Calculated properties

## BiOAt [P4/nmm]
r2SCAN+rVV10 results
electron occupation of the 6s subshell per bismuth atom: 1.8
occupied Bi 6s band center relative to the valence band maximum: -9.75 eV
electron occupation of the 6p subshell per bismuth atom: 1.6
occupied Bi 6p band center relative to the valence band maximum: -4.21 eV
electron occupation of the 2p subshell per oxygen atom: 5.0
occupied O 2p band center relative to the valence band maximum: -3.87 eV

## MnCuAu [I4mm]
DFT (r2SCAN) results
net magnetic moment μ: 1.36 μ_B/atom

## samarium iodate (Sm(IO3)3) [P21/c]
DFT (r2SCAN) results
electron effective mass at 19° from [101]: 3.2 m0
b-axis electron effective mass: 3.5 m0
electron effective mass at 15° from [10−1]: 6.3 m0

## V6NiSb [Pm-3]
DFT (r2SCAN) results
CIE 1976 lightness: 84
a*: 2
colour coordinate b*: 5
C* (CIELAB color): 5